DFT results

According to r2SCAN + spin-orbit coupling, AgCdSb (F-43m) (r2SCAN structure) (remark: without dispersion, so weakly bound layers or chains may lie too far apart) has a vF (Fermi-surface average) of 8.79 ×10⁵ m/s.